Relaxed structures from a DFT study of Cu on Ga's site at the Ga core of the perfect 60° dislocation in GaAs (F-43m)

They can include metastable forms and reference structures, such as a clean host or a free molecule. Learned potentials proposed many of the starting structures, and made any amorphous part.

The defect in the dipole's cell (As288CuGa287), relaxed in r2SCAN:
576
Lattice="18.9511 -19.7375 -0.8986 22.6495 19.7375 0.508 0 0 16.0337" pbc="T T T"
As 24.882 -0.425 -0.212
Ga 27.146 0.441 -0.18
As 23.025 -3.706 0.008
Ga 18.345 -2.876 -0.003
Ga 25.33 -2.865 0.019
Ga 23.184 -6.169 0.139
As 16.106 -3.746 0.085
As 20.635 -16.862 0.214
Ga 23.02 -16.027 0.208
As 23.185 -13.561 0.237
As 25.601 -10.284 0.229
Ga 20.93 -9.448 0.222
As 20.877 -6.988 0.161
As 27.944 -6.943 0.202
Ga 16.273 -6.184 0.223
As 30.281 -3.499 0.187
Ga 16.13 -16.014 0.279
As 16.275 -13.564 0.332
Ga 25.551 -12.772 0.251
Ga 18.583 -12.731 0.268
As 18.625 -10.277 0.268
Ga 27.947 -9.456 0.268
Ga 30.281 -6.035 0.266
Ga 14.075 -9.461 0.388
As 14.015 -7.042 0.392
Ga 11.641 -3.012 0.419
As 11.135 -0.637 0.383
As 11.792 -10.265 0.514
Ga 32.749 -2.825 0.496
Ga 9.471 -6.363 0.624
As 7.158 -7.043 0.728
As 9.467 -3.982 0.747
As 40.389 -0.437 0.673
Ga 35.885 0.518 0.735
As 33.295 -0.36 0.761
Ga 5.159 -2.857 0.879
Cu 30.815 0.697 0.901
As 36.449 2.916 0.853
Ga 32.108 4.043 0.97
Ga 34.454 7.072 0.961
As 5.697 -0.441 1.075
Ga 8.128 0.33 1.069
Ga 1.175 0.443 1.053
As 8.82 2.74 1.138
As 30.009 2.954 1.112
As 32.139 6.418 1.058
As 11.316 5.995 1.249
Ga 27.577 7.067 1.246
Ga 29.812 10.287 1.167
Ga 11.361 3.445 1.264
As 25.329 6.177 1.347
Ga 13.654 6.913 1.324
As 13.656 9.433 1.272
As 27.526 9.49 1.262
Ga 15.999 10.263 1.347
Ga 25.326 13.585 1.342
Ga 25.489 3.727 1.393
As 18.412 6.149 1.405
Ga 20.72 6.977 1.4
As 20.67 9.44 1.375
Ga 22.975 10.276 1.351
As 23.022 12.734 1.381
As 16.053 12.755 1.353
Ga 18.412 13.551 1.398
As 25.492 16.038 1.423
As 14.452 -0.541 1.545
As 16.263 2.832 1.46
As 23.244 2.855 1.501
Ga 18.568 3.682 1.489
As 18.595 16.02 1.462
Ga 20.972 16.859 1.47
As 28.697 -0.267 1.719
Ga 16.686 0.384 1.665
Ga 23.662 0.412 1.739
As 21.395 -0.437 1.75
As 19.529 -3.712 2.022
Ga 21.807 -2.879 1.983
As 26.611 -3.658 2.057
Ga 14.935 -2.926 2.072
Ga 28.921 -2.7 2.096
Ga 19.533 -16.019 2.227
Ga 22.039 -12.733 2.242
As 22.092 -10.268 2.228
Ga 24.423 -9.454 2.223
As 17.425 -7.005 2.228
As 24.391 -6.979 2.158
Ga 19.705 -6.165 2.158
Ga 26.716 -6.134 2.181
As 17.19 -16.88 2.267
As 19.707 -13.561 2.265
As 29.115 -10.33 2.292
Ga 17.488 -9.45 2.278
As 31.465 -6.908 2.304
Ga 15.186 -12.71 2.352
As 15.202 -10.279 2.379
Ga 12.869 -6.256 2.415
As 12.749 -3.844 2.402
Ga 10.637 -9.512 2.543
Ga 33.836 -6.134 2.452
As 33.969 -3.641 2.5
As 10.612 -7.115 2.601
Ga 36.405 -2.872 2.565
As 36.903 -0.432 2.706
Ga 39.318 0.429 2.683
Ga 6.069 -6.205 2.757
Ga 8.454 -3.093 2.794
Ga 32.641 0.872 2.772
As 6.15 -3.774 2.858
Ga 35.466 3.827 2.886
As 2.25 -0.418 3.048
As 33.137 3.208 2.983
As 35.538 6.244 2.952
As 9.042 -0.726 3.096
Ga 4.635 0.436 3.077
As 5.198 2.861 3.108
Ga 7.651 3.616 3.137
Ga 28.841 3.801 3.096
Ga 30.986 7.125 3.091
As 7.758 6.107 3.161
As 28.744 6.237 3.201
Ga 10.139 6.881 3.232
As 30.962 9.525 3.15
As 12.673 2.703 3.307
As 24.116 9.449 3.346
Ga 12.485 10.303 3.256
Ga 26.396 10.303 3.279
As 26.422 12.74 3.33
Ga 13.149 0.233 3.428
As 26.648 2.886 3.391
Ga 14.997 3.631 3.421
As 14.883 6.116 3.352
As 21.893 6.155 3.408
Ga 17.212 6.961 3.395
Ga 24.175 6.996 3.352
As 17.179 9.44 3.36
Ga 19.508 10.259 3.379
As 19.564 12.727 3.398
Ga 21.894 13.56 3.395
Ga 24.418 16.885 3.442
As 19.784 2.856 3.516
Ga 22.063 3.698 3.482
As 22.08 16.02 3.462
Ga 27.24 0.475 3.582
As 17.914 -0.444 3.717
As 24.957 -0.416 3.739
Ga 20.179 0.408 3.708
As 23.03 -3.701 4.017
Ga 18.343 -2.877 4.004
Ga 25.336 -2.861 4.009
Ga 23.188 -6.165 4.145
As 16.105 -3.748 4.093
As 20.637 -16.862 4.221
Ga 23.021 -16.026 4.216
As 23.187 -13.56 4.245
As 25.605 -10.279 4.237
Ga 20.931 -9.447 4.231
As 20.88 -6.986 4.17
As 27.953 -6.93 4.209
Ga 16.271 -6.187 4.232
As 30.308 -3.461 4.173
Ga 16.119 -16.025 4.283
As 16.274 -13.572 4.34
Ga 25.553 -12.769 4.259
Ga 18.581 -12.734 4.277
As 18.625 -10.279 4.277
Ga 27.951 -9.447 4.276
Ga 30.291 -6.005 4.276
Ga 14.07 -9.467 4.399
As 14.013 -7.047 4.401
Ga 11.641 -3.013 4.428
As 11.134 -0.638 4.393
As 11.785 -10.272 4.526
Ga 32.798 -2.754 4.488
Ga 9.47 -6.365 4.633
As 7.157 -7.045 4.737
As 40.394 -0.438 4.674
As 33.373 -0.296 4.744
Ga 35.848 0.473 4.713
As 9.466 -3.983 4.756
Ga 5.158 -2.857 4.887
As 36.447 2.88 4.859
Ga 34.442 7.063 4.983
As 5.694 -0.441 5.083
Ga 8.126 0.33 5.078
Ga 1.177 0.442 5.057
As 8.82 2.741 5.147
Ga 32.116 4.002 5.07
As 32.129 6.386 5.079
As 29.907 3.101 5.162
Ga 27.585 7.045 5.216
Ga 29.81 10.286 5.175
Ga 11.362 3.446 5.273
As 11.316 5.996 5.258
As 25.332 6.17 5.347
Ga 13.655 6.914 5.333
As 13.656 9.435 5.282
As 27.529 9.473 5.255
Ga 25.484 3.719 5.388
As 18.413 6.149 5.413
Ga 20.721 6.977 5.407
As 20.67 9.441 5.383
Ga 15.999 10.266 5.355
Ga 22.976 10.275 5.357
As 23.022 12.734 5.39
As 16.054 12.757 5.36
Ga 18.412 13.555 5.403
Ga 25.326 13.585 5.351
As 25.49 16.038 5.432
As 16.264 2.832 5.468
As 23.241 2.853 5.496
Ga 18.57 3.682 5.494
As 18.593 16.024 5.462
Ga 20.972 16.86 5.474
As 14.452 -0.541 5.553
As 21.413 -0.436 5.738
Ga 16.686 0.384 5.672
Ga 23.689 0.414 5.693
As 28.301 -0.373 5.759
As 19.529 -3.711 6.03
Ga 21.807 -2.879 5.987
As 26.613 -3.661 6.062
Ga 14.935 -2.926 6.08
Ga 28.959 -2.776 6.123
Ga 30.257 0.915 6.132
Ga 19.531 -16.02 6.233
Ga 22.039 -12.733 6.25
As 22.093 -10.268 6.237
Ga 24.424 -9.454 6.231
As 17.425 -7.007 6.235
As 24.391 -6.978 6.166
Ga 19.704 -6.166 6.165
Ga 26.718 -6.138 6.19
As 17.191 -16.881 6.272
As 19.708 -13.562 6.273
As 29.117 -10.325 6.299
Ga 17.486 -9.452 6.286
As 31.47 -6.897 6.311
Ga 15.183 -12.717 6.361
As 15.201 -10.284 6.387
Ga 12.869 -6.256 6.423
As 12.749 -3.843 6.411
Ga 33.84 -6.118 6.455
As 33.985 -3.624 6.497
Ga 10.636 -9.509 6.554
As 10.612 -7.113 6.61
Ga 36.419 -2.863 6.573
As 36.923 -0.427 6.692
Ga 39.318 0.427 6.683
Ga 6.067 -6.206 6.765
Ga 8.453 -3.093 6.803
As 6.148 -3.774 6.866
Ga 32.542 0.756 6.862
Ga 35.464 3.807 6.89
As 33.179 3.1 7.012
As 35.541 6.226 6.96
As 9.041 -0.726 7.104
As 2.245 -0.416 7.058
Ga 4.632 0.437 7.085
As 5.198 2.862 7.116
Ga 7.651 3.618 7.146
Ga 30.991 7.131 7.108
Ga 28.761 3.912 7.17
As 7.759 6.109 7.169
As 28.718 6.316 7.231
Ga 10.14 6.884 7.24
As 30.962 9.53 7.16
As 12.675 2.703 7.316
Ga 12.487 10.31 7.264
Ga 26.4 10.29 7.279
As 26.423 12.731 7.335
Ga 13.15 0.233 7.437
As 26.608 2.903 7.422
Ga 14.999 3.631 7.429
As 14.885 6.117 7.361
As 21.896 6.153 7.413
Ga 17.213 6.962 7.404
Ga 24.177 6.994 7.357
As 17.179 9.442 7.368
As 24.117 9.447 7.351
Ga 19.508 10.262 7.387
As 19.562 12.731 7.406
Ga 21.892 13.562 7.403
As 19.786 2.855 7.521
Ga 22.064 3.694 7.488
As 22.076 16.023 7.47
Ga 24.414 16.887 7.45
As 17.922 -0.444 7.719
Ga 20.191 0.408 7.704
Ga 27.056 0.484 7.704
As 24.836 -0.44 7.774
As 23.022 -3.71 8.023
Ga 18.344 -2.878 8.011
Ga 25.33 -2.876 8.02
As 16.105 -3.748 8.101
As 20.636 -16.862 8.229
Ga 23.02 -16.026 8.224
As 25.606 -10.278 8.245
Ga 20.929 -9.45 8.238
As 20.876 -6.991 8.178
As 27.957 -6.928 8.219
Ga 16.271 -6.188 8.239
Ga 23.184 -6.172 8.154
As 30.334 -3.448 8.202
Ga 16.122 -16.029 8.292
As 16.276 -13.576 8.348
As 23.187 -13.56 8.253
Ga 25.553 -12.769 8.267
Ga 18.58 -12.736 8.285
As 18.624 -10.281 8.284
Ga 27.953 -9.446 8.284
Ga 30.298 -6.003 8.286
Ga 14.069 -9.47 8.406
As 14.013 -7.049 8.409
Ga 11.641 -3.012 8.436
As 11.134 -0.637 8.401
As 11.785 -10.277 8.533
Ga 32.857 -2.748 8.511
Ga 9.47 -6.363 8.642
As 7.157 -7.043 8.746
As 40.385 -0.433 8.686
Ga 35.898 0.449 8.726
As 9.466 -3.981 8.764
As 33.505 -0.328 8.78
Ga 5.155 -2.856 8.895
As 36.462 2.871 8.865
Ga 32.131 3.983 9.042
Ga 34.442 7.056 8.985
As 5.691 -0.439 9.092
Ga 8.124 0.331 9.086
Ga 1.169 0.442 9.068
As 32.131 6.371 9.085
As 8.82 2.741 9.155
As 29.895 3.129 9.166
Ga 29.81 10.287 9.186
Ga 11.362 3.447 9.281
As 11.317 5.997 9.265
Ga 13.656 6.915 9.341
Ga 27.566 7.071 9.259
As 13.658 9.437 9.289
As 27.523 9.492 9.276
Ga 25.46 3.734 9.424
As 18.416 6.148 9.42
As 25.321 6.18 9.366
Ga 20.724 6.976 9.415
As 20.671 9.441 9.391
Ga 15.999 10.272 9.362
Ga 22.977 10.274 9.365
As 23.021 12.734 9.397
As 16.053 12.765 9.367
Ga 18.412 13.559 9.414
Ga 25.326 13.583 9.355
As 25.488 16.038 9.438
As 16.268 2.832 9.476
As 23.225 2.854 9.517
Ga 18.575 3.681 9.505
As 18.595 16.028 9.476
Ga 20.971 16.864 9.485
As 14.458 -0.54 9.56
Ga 16.694 0.384 9.678
Ga 23.635 0.415 9.74
As 21.378 -0.443 9.761
As 28.275 -0.364 9.776
As 19.526 -3.715 10.038
Ga 21.803 -2.884 9.998
As 26.605 -3.663 10.074
Ga 14.936 -2.926 10.088
Ga 28.944 -2.774 10.127
Ga 30.255 0.913 10.052
Ga 19.535 -16.02 10.242
As 22.093 -10.268 10.245
Ga 24.424 -9.455 10.239
As 17.423 -7.009 10.244
As 24.389 -6.98 10.175
Ga 19.702 -6.169 10.174
Ga 26.716 -6.142 10.198
As 17.197 -16.882 10.281
As 19.709 -13.563 10.281
Ga 22.04 -12.733 10.258
As 29.117 -10.327 10.308
Ga 17.485 -9.454 10.293
As 31.471 -6.899 10.321
Ga 15.181 -12.72 10.365
As 15.2 -10.287 10.394
Ga 12.87 -6.256 10.431
As 12.75 -3.843 10.418
Ga 33.843 -6.125 10.472
As 33.992 -3.635 10.531
Ga 10.637 -9.511 10.559
As 10.612 -7.113 10.617
Ga 36.424 -2.863 10.594
As 36.931 -0.429 10.731
Ga 39.321 0.426 10.71
Ga 6.066 -6.201 10.772
Ga 8.453 -3.091 10.81
Ga 32.536 0.74 10.801
As 6.148 -3.77 10.873
Ga 35.459 3.799 10.883
As 33.173 3.087 11.005
As 35.54 6.22 10.965
As 9.042 -0.725 11.112
As 2.24 -0.416 11.068
Ga 4.628 0.436 11.095
As 5.196 2.861 11.125
Ga 30.994 7.123 11.112
Ga 7.65 3.617 11.154
Ga 28.767 3.895 11.206
As 7.758 6.108 11.177
As 28.722 6.306 11.249
Ga 10.14 6.883 11.248
As 30.963 9.525 11.167
As 12.675 2.703 11.323
Ga 12.487 10.307 11.272
Ga 26.393 10.305 11.296
As 26.42 12.742 11.346
Ga 13.153 0.234 11.443
As 26.604 2.909 11.442
Ga 15 3.631 11.437
As 14.886 6.116 11.367
As 21.892 6.154 11.428
Ga 17.214 6.962 11.411
Ga 24.172 6.997 11.379
As 17.18 9.443 11.374
As 24.115 9.449 11.364
Ga 19.509 10.263 11.396
As 19.562 12.733 11.416
Ga 21.892 13.563 11.412
As 19.786 2.855 11.538
Ga 22.064 3.697 11.514
As 22.074 16.025 11.481
Ga 24.413 16.886 11.46
As 17.916 -0.444 11.735
Ga 20.181 0.408 11.731
Ga 27.057 0.495 11.738
As 24.837 -0.437 11.791
As 23.02 -3.71 12.034
Ga 18.343 -2.878 12.021
Ga 25.325 -2.874 12.036
As 16.105 -3.749 12.11
As 20.635 -16.862 12.24
Ga 23.02 -16.027 12.234
Ga 20.929 -9.45 12.247
As 20.876 -6.991 12.186
As 27.952 -6.933 12.228
Ga 16.27 -6.188 12.248
Ga 23.183 -6.173 12.163
As 30.317 -3.458 12.206
Ga 16.125 -16.028 12.295
As 23.186 -13.561 12.262
Ga 25.552 -12.771 12.276
Ga 18.581 -12.736 12.292
As 18.624 -10.281 12.292
As 25.604 -10.281 12.254
Ga 27.951 -9.45 12.293
Ga 30.291 -6.012 12.293
As 16.276 -13.574 12.354
Ga 14.069 -9.47 12.413
As 14.013 -7.048 12.416
Ga 11.642 -3.011 12.444
As 11.136 -0.636 12.407
As 11.785 -10.277 12.539
Ga 32.823 -2.757 12.526
Ga 9.471 -6.362 12.649
As 40.385 -0.435 12.708
Ga 35.851 0.46 12.739
As 7.157 -7.039 12.751
As 9.467 -3.98 12.772
As 33.418 -0.315 12.786
Ga 5.157 -2.856 12.904
As 36.462 2.872 12.864
Ga 32.135 3.974 13.033
Ga 34.44 7.057 12.986
As 5.693 -0.44 13.099
Ga 8.126 0.331 13.093
Ga 1.171 0.442 13.084
As 32.131 6.365 13.091
As 8.82 2.741 13.163
As 29.911 3.108 13.196
Ga 29.809 10.293 13.189
Ga 11.362 3.445 13.289
As 11.317 5.995 13.273
Ga 13.656 6.912 13.348
Ga 27.567 7.074 13.269
As 13.658 9.432 13.296
As 27.523 9.495 13.284
As 18.413 6.149 13.43
As 25.325 6.175 13.38
Ga 20.72 6.977 13.428
As 20.67 9.441 13.4
Ga 16 10.265 13.372
Ga 22.975 10.277 13.376
As 23.021 12.736 13.406
As 16.055 12.756 13.38
Ga 18.413 13.557 13.426
Ga 25.325 13.586 13.368
As 25.489 16.04 13.448
As 16.265 2.832 13.486
As 23.241 2.857 13.536
Ga 18.57 3.682 13.516
Ga 25.487 3.725 13.468
As 18.592 16.027 13.497
Ga 20.97 16.862 13.5
As 14.453 -0.54 13.57
Ga 16.687 0.385 13.691
As 21.396 -0.437 13.779
As 28.258 -0.371 13.799
Ga 23.662 0.419 13.771
As 19.528 -3.712 14.047
Ga 21.805 -2.879 14.01
As 26.601 -3.664 14.086
Ga 14.936 -2.925 14.096
Ga 28.942 -2.778 14.137
Ga 24.422 -9.457 14.248
As 24.387 -6.981 14.183
Ga 19.704 -6.166 14.182
Ga 26.713 -6.143 14.207
As 17.186 -16.879 14.293
Ga 19.531 -16.02 14.253
As 19.706 -13.562 14.29
Ga 22.038 -12.734 14.267
As 22.091 -10.269 14.253
As 29.115 -10.331 14.316
Ga 17.488 -9.45 14.301
As 17.425 -7.006 14.252
As 31.467 -6.911 14.327
Ga 30.171 0.947 14.266
Ga 15.187 -12.712 14.371
As 15.203 -10.281 14.402
Ga 12.871 -6.253 14.439
As 12.75 -3.842 14.427
Ga 33.837 -6.134 14.478
As 33.971 -3.641 14.539
Ga 10.64 -9.506 14.566
As 10.614 -7.11 14.625
Ga 36.403 -2.869 14.609
As 36.884 -0.425 14.744
Ga 39.305 0.431 14.723
Ga 6.068 -6.204 14.782
Ga 8.454 -3.093 14.819
Ga 32.547 0.801 14.823
As 6.15 -3.773 14.882
Ga 35.481 3.819 14.876
As 33.196 3.127 15.012
As 35.545 6.236 14.969
As 9.042 -0.726 15.12
As 2.249 -0.417 15.077
Ga 4.635 0.436 15.103
As 5.198 2.861 15.134
Ga 30.989 7.143 15.109
Ga 7.651 3.616 15.162
As 7.757 6.106 15.186
As 30.965 9.54 15.169
As 12.673 2.703 15.332
Ga 28.829 3.911 15.261
As 28.725 6.318 15.255
Ga 10.139 6.88 15.257
Ga 12.486 10.3 15.278
Ga 26.396 10.301 15.307
Ga 14.997 3.63 15.446
As 14.883 6.116 15.377
As 21.894 6.155 15.436
Ga 17.212 6.96 15.421
Ga 24.174 7.001 15.386
As 17.179 9.439 15.385
As 24.115 9.452 15.372
Ga 19.508 10.26 15.405
As 19.564 12.728 15.425
As 26.422 12.739 15.355
Ga 21.893 13.56 15.422
Ga 13.15 0.233 15.453
As 19.783 2.857 15.545
As 26.665 2.878 15.458
Ga 22.062 3.696 15.522
As 22.079 16.021 15.49
Ga 24.417 16.886 15.469
As 17.916 -0.443 15.744
Ga 20.182 0.41 15.739
